At the r2SCAN+rVV10//rev-vdW-DF2 level, Ru(C2H5)Cp(CO)2 adsorbed on Ru(10-15) precovered with 1.8 (Cp) per nm² (supercell area of 1.69 nm²) (remark: the same calculation in rev-vdW-DF2 missed its lab check on clean surfaces; it binds differently on the clean surface) shows an E_ads − E_ads(clean surface), positive if weaker of 0.46 eV.
According to DFT (r2SCAN), a calcium dopant on a scandium site (Ca_{Sc}) in Al7ScN8 in Cm, no. 8 (alloy with an ordered atomic arrangement) has a N_unpaired (q = 0) of 1 and a N_unpaired (q = -1) of 0.0.
At the LAK on r2SCAN geometries level, a Ga atom (bonded to 5 O; 3.98 Å from the defect) at an O vacancy with one H 2.9 Å away (charge -1; as H on metal; the missing O was bonded to 1 In and 2 Ga; the metals nearest to the vacant site are Ga at 1.4 Å, Ga at 1.6 Å, In at 2.2 Å, Ga at 2.8 Å and Ga at 3.5 Å) in non-crystalline In–Ga–Zn oxide with [In]:[Ga]:[Zn] = 2:3:1 (remark: such values missed their lab check; a learned potential made the glass; metals trap two of the electrons, and in HSE06 such forms are almost never as stable as charge +1; the sign means little, as η is near 1) shows a ⁷¹Ga QCC (C_Q) of -2.4 MHz.
At the harmonic transition-state theory on RPBE//rev-vdW-DF2 level, WO2Cl2(ads) → WO2Cl(ads) + Cl(ads) on tetragonal WSi2(112) (Si termination, Cl precoverage 8.0 nm⁻²) (supercell area of 1.24 nm²) (remark: the layer has a lower arrangement that the search missed; the saddle has no imaginary mode on a rigid slab; the surface itself rearranges; the layer rearranges into a higher form than its reference, and a lower one may exist; may include a further rebuilding of the surface; may be too fast, as any rise to the separated fragments isn't counted) shows a log10 of the probability of reaction per impinging gas molecule at 300 °C, provided the layer does not block it of -27.8.
According to HSE06 on r2SCAN geometries, an O atom (bonded to 1 In and 2 Zn; 3.81 Å from the defect) at interstitial H (charge -1; as a hydroxyl; nearest metals Ga at 2.4 Å, Ga at 2.5 Å, Zn at 2.5 Å, In at 2.7 Å and In at 2.7 Å) in non-crystalline In–Ga–Zn oxide with [In]:[Ga]:[Zn] = 3:2:1 (remark: such values missed their lab check; a learned potential made the glass; it may ionize in a larger cell; metals trap two of the electrons, and in HSE06 such forms are almost never as stable as charge +1) has a ¹⁷O C_Q of 4.90 MHz.
According to r2SCAN+rVV10 on rescaled r2SCAN geometries, the bound N–vacancy pair, with the vacancy on the C site, in Ta2C in P-3m1, no. 164 (N adjacent to 6 Ta, relative to the defect-free crystal and gas-phase N2, pure C as reservoir for the removed C) (remark: not checked against measurements) has an energy of solution ΔE_sol (ZPE not included) of -0.93 eV and an energy of dissolution (r2SCAN ZPVE included) of -0.91 eV.
According to hybrid DFT (HSE06), Pd on Al's site in wurtzite AlN in P63mc (charge 0, spin 3/2, about C3v symmetry, nucleus: Al with 4 N at 1.89 to 1.91 Å, 4.98 Å from the atom with the most spin) has a ²⁷Al nuclear quadrupole coupling constant (NQCC) of 2.46 MHz, a ηQ of 0.00, a net spin within the atom's Voronoi cell of 0.003 electrons, a Ns↑ − Ns↓ in the atom's PAW sphere of 0.001 electrons, a p contribution to the site's PAW-sphere spin magnetisation of 0.002 electrons and a d-projected spin magnetization within the atom's PAW sphere of 0.001 electrons.
According to RPBE on r2SCAN geometries, Bi dissolved in VN in P-6m2, no. 187 (chemical-potential range limited by precipitation of the pure elements or by vacancies forming spontaneously, without other compounds as competing phases) (remark: the same calculation in r2SCAN missed its lab check; this route is in doubt) has an equilibrium activation energy for diffusion by the V vacancy mechanism, relative to its most stable site (V-rich limit) of 5.84 eV, an equilibrium Ea for N-vacancy-assisted diffusion from the ground-state site, V-rich of 5.91 eV, an equilibrium Ea for V-vacancy-assisted diffusion from the ground-state site, N-rich of 3.90 eV and an equilibrium activation energy for diffusion by the N vacancy mechanism, relative to its most stable site (N-rich limit) of 11.75 eV.
According to r2SCAN on HSE06 geometries, a tantalum dopant on a gallium site (Ta_{Ga}) in GaAs (charge +1, spin 1/2, about D2d symmetry, nucleus: Ga with 4 As at 2.45 to 2.50 Å, 4.04 Å from the atom with the most spin, mean of 4 alike) (remark: the isotropic part lacks core polarization; in a test radical the isotropic part was over 25% off the all-electron value) has a ⁶⁹Ga isotropic hyperfine coupling of 5.28 MHz and a b(⁶⁹Ga) (axial hf term, A∥ = a + 2b) of -0.77 MHz.
According to r2SCAN ΔSCF on r2SCAN+rVV10 geometries, a C atom (in CH3; bonded to 3 H, and to 3 Ta of the surface) of reacted AlMe3 (split into C2H5Al (on Ta), H (on Ta) and CH3 (on Ta)) on bare Ta(110) slab (adsorbed at a surface density of 0.81 × 10¹⁴ per cm²) (remark: its lab check passed, but had no case like this; other products may be lower) has a C 1s binding energy (referenced to the Fermi level, calibrated to one measured line) of 284.11 eV.
According to r2SCAN+rVV10, polar orthorhombic ZrO2 (space group 29) with cation-site Na at 6.25% and compensating O vacancies on 4.69% of the O sublattice (mechanically free, single Zr30Na2O61 SQS, monodomain, long axis as 1, polarization as 3, sign of P taken from the fluorite reference) (remark: not checked against measurements) has an elastic stiffness C44 of 70 GPa, an elastic stiffness C55 of 69 GPa and an elastic stiffness C66 of 93 GPa.
According to LAK ΔSCF on r2SCAN geometries, an O atom (bonded to 2 Hf at 2.10 to 2.29 Å and 3 Ti at 2.14 to 2.40 Å; 3.3 Å from the defect's centre; 1.5 Å outside the electrode's outer plane that the polarization points towards) at F on O's site (3.8 Å into the orthorhombic Hf0.5Zr0.5O2 from the electrode's outer plane that the polarization points towards) in a stack of TiN(111)/orthorhombic Hf0.5Zr0.5O2/TiN(111) stack with 5.6 additional O atoms per nm² (remark: atoms' shifts narrowly missed their lab check; one small model of the interface; the oxide has a head-to-head domain wall; the shift's zero is unsure by a few tenths of an eV) has an O 1s core-level binding-energy shift relative to the mean line 3 to 5.5 Å from the metal in the defect-free orthorhombic Hf0.5Zr0.5O2 of 0.26 eV.
According to harmonic transition-state theory on r2SCAN+rVV10//rev-vdW-DF2, the reaction Ir(CH2CHCHCH2)(Cp)* → Ir(Cp)* + CH2CHCHCH2* on Ir(211) precovered with 7.7 CO per nm² (supercell area of 1.82 nm²) (remark: the same calculation in rev-vdW-DF2 missed its lab check on clean surfaces' barriers; the saddle has no imaginary mode on a rigid slab; may be too fast, as any rise to the separated fragments isn't counted) has a decadic logarithm of the forward rate coefficient in s⁻¹ at 200 °C of 9.9, a decadic logarithm of the forward rate coefficient in s⁻¹ at 300 °C of 10.4, a decadic logarithm of the forward rate coefficient in s⁻¹ at 400 °C of 10.8 and a log10 of the probability of reaction per impinging gas molecule at 300 °C, provided the layer does not block it of 0.0.
At the LAK ΔSCF on r2SCAN geometries level, an O atom (of a hydroxyl; neighbours Ga at 2.09 Å (which has 6 O), In at 2.14 Å (4 O), In at 2.26 Å (6 O); H at 0.990 Å; 0.99 Å from the defect) at two interstitial H from a split H2 (charge 0; as one H on metal and a hydroxyl; the metals nearest to either H are In at 1.8 Å, Ga at 2.6 Å, In at 2.7 Å, In at 2.7 Å and In at 2.8 Å) in amorphous In-Ga oxide (In:Ga = 2:1) (remark: a learned potential made the glass) shows an O 1s core-level shift (CLS) from the mean O binding energy in the pristine film of 1.85 eV.
At the optB88-vdW//rev-vdW-DF2 level, the reaction SiH3Cl* → SiH2Cl* + H* on Si-terminated MnP-type RhSi(011) (axes b < a < c) precovered with 4.4 PF3 per nm² (1.58 nm² cell) (remark: the same calculation in rev-vdW-DF2 missed its lab check on clean surfaces' barriers; any barrier to entering the layer is left out) shows a transition-state energy relative to the gas-phase reactant of -0.14 eV.
At the DFT (r2SCAN) level, an O vacancy with added 2 Cl near the interface of SiO2 on Si(001) (model 2) (0.8 Å into the Si from interface 1) (remark: one site in one model; includes a wider rearrangement of the stack; not checked against measurements) shows a binding energy against dissociation into 2 free Cl atoms (positive = bound), with charge 0 conserved of 5.62 eV, an Eb(2 Cl), free-atom reference, positive if bound, EF at EV(Si) of 5.62 eV, a binding energy of 2 Cl atoms with respect to free atoms, positive for bound, Fermi level at the middle of the Si band gap of 5.62 eV and a binding energy relative to 2 atomic Cl (positive if bound), EF = E_VBM + Eg of Si of 5.62 eV.
According to rev-vdW-DF2, the band of the umbrella of CH3 bonded to Si (3 modes per cell) at the reacting site after the step O-H* + SiMe3(NMe2) → O-SiMe3* + HNMe2 on TiN(111) with one monolayer of O continuing the lattice at the next N sites, every third O carrying H (0.9 nm² surface cell) (remark: such values missed their lab check in r2SCAN+rVV10; an idealized termination; the product may have lower forms) has an intensity-weighted mean harmonic frequency of 1237 cm⁻¹.
According to HSE06 on r2SCAN geometries, an O atom (bonded to 4 In at 2.14 to 2.31 Å) in amorphous In-Ga oxide (In:Ga = 3:1) (defect-free, quenched sample 6) (remark: such values missed their lab check; a learned potential made the glass) has a ¹⁷O C_Q of -3.19 MHz.
According to HISS, oxygen in an interstitial position neighboring a substitutional platinum atom (O_{i}–Pt_{Si}) in Si (net spin moment: 0 μB for charge 0, 1 μB for charge -1) (remark: from an extrapolated curve; such barriers missed their lab check, and real ones can be far lower) has a ΔEb for hole capture, q = -1 (classical, from potential energy curves along the configuration coordinate) of 1.75 eV.
At the r2SCAN + T-matrix and Boltzmann transport level, Rh on Si's site in zinc-blende GeSi in F-43m (ordered model, neutral, 1 unpaired electron) (remark: this method missed its lab check; leaves out scattering by the defect's spin or reorientation; rough, as its electronic state depends on the k-points; the real, disordered material conducts heat much less well) shows a lattice heat conductivity for 1 × 10¹⁷ defects per cubic centimetre at room temperature of 125 W/m-K, a κL at room temperature with 1 × 10¹⁸ defects/cm³ of 109 W/m-K, a kL (300 K, defect conc. 1e19 cm⁻³) of 68.9 W/m-K and a lattice heat conductivity for 1 × 10²⁰ defects per cubic centimetre at room temperature of 27.6 W/m-K.
According to DFT (r2SCAN), layered hexagonal (held flat) AlN with Mg on 25% of the cation sites and Ge on 25% of the cation sites (stress-free, one quasi-random Al24Mg12Ge12N48 cell) (remark: not checked against measurements) has an a-axis length of 3.357 Å and a c of 4.278 Å.
According to DFT (r2SCAN), an O atom (bonded to 1 In, 1 Ga and 1 Zn; 3.05 Å from the defect) at an O vacancy (charge 0; the missing O was bonded to 2 In and 1 Ga; nearest metals In at 1.6 Å, Ga at 1.7 Å, In at 2.4 Å, Zn at 3.3 Å and In at 3.6 Å) in non-crystalline In–Ga–Zn oxide with [In]:[Ga]:[Zn] = 5:1:6 (remark: not checked against measurements; a learned potential made the glass; it may ionize in a larger cell; with the core hole its sign may differ) has a ΔEB(O 1s, initial state) with respect to the pristine-film O average of -0.17 eV and a change in the atom's initial-state O 1s binding energy on introducing the defect of 0.07 eV.
According to LAK on r2SCAN geometries, a Zn atom (bonded to 5 O; 3.36 Å from the defect) at an O vacancy (charge +2; the missing O was bonded to 4 Zn; nearest metals Zn at 1.9 Å, Zn at 2.0 Å, Zn at 2.3 Å, Zn at 2.4 Å and Ga at 2.9 Å) in amorphous Ga-Zn oxide (Ga:Zn = 1:5) (remark: such values missed their lab check; a learned potential made the glass) has a C_Q(⁶⁷Zn) of 17.7 MHz.
At the PBE0-D3(BJ)//ωB97X-D3(BJ) level, the gas-phase dissociative ionization e⁻ + CoCp(CO)(thf) → CoCp(CO)⁺ + THF + 2 e⁻ (thf: tetrahydrofuran) (remark: not checked against measurements; a ground state's spin is unsure) shows a thermochemical reaction threshold ΔE(0 K) of 7.71 eV.